DFT results

With DD-PBE0 on HSE06 geometries, we obtain for the vacancy-tantalum pair (Vac(O)–Ta(Zr)) in monoclinic zirconia (charge 0, spin 1/2, on the O site with 4 Zr at a mean 2.21 Å, about C1 symmetry, nucleus: Zr with 7 O at 2.05 to 2.27 Å, 3.42 Å from the atom with the most spin) (remark: not checked against measurements) a CQ(⁹¹Zr) of -23.9 MHz. With DD-PBE0 on HSE06 geometries, we obtain for the scandium-lanthanum pair (Sc(Hf)–La(Zr)) in ordered Hf0.5Zr0.5O2 [No. 7] (polar orthorhombic phase, Hf and Zr in alternate (001) planes, charge -1, spin 1/2, about C1 symmetry, nucleus: Zr with 7 O at 2.03 to 2.28 Å, 2.09 Å from the atom with the most spin) (remark: this charge is never the stable one) a CQ(⁹¹Zr) of 38.2 MHz and a spin density integrated over the atom's Voronoi cell of -0.015 electrons.